Q: What does HSE06 give for interstitial O near the interface of SiO2 on Si3N4 (5.8 Å into the amorphous SiO2 from interface 1, bonded to 1 O + 1 Si at charge 0, bonded to 2 Si at charge -2) (remark: one site in one model; a metastable level; its depth differs with its charge; this method missed its lab check)?
A: The 0/-1 CTL referenced to the VBM of amorphous Si$_3$N$_4$ is 1.23 eV, the E$_c$ − E(0/-1), amorphous Si$_3$N$_4$ is 3.22 eV, the 0/-1 CTL referenced to the VBM of amorphous SiO$_2$ is 3.61 eV and the E$_c$ − E(0/-1), amorphous SiO$_2$ is 3.86 eV.

Task: estimate the r2SCAN result for interstitial-type H defect near the boundary of non-crystalline Al$_2$O$_3$ on non-crystalline Si$_3$N$_4$ (0.5 Å into the amorphous Al2O3 from interface 2, bonded to 1 O at charge +1, bonded to 2 Al at charge -1) (remark: one site in one model; one charge is only metastable; the H stays a proton, with its electrons on the stack's own atoms; its depth differs with its charge; the same calculation in HSE06 missed its lab check).
Answer: +1/0 CTL referenced to the VBM of amorphous Si$_3$N$_4$ 2.99 eV and 0/-1 CTL referenced to the VBM of amorphous Si$_3$N$_4$ -0.74 eV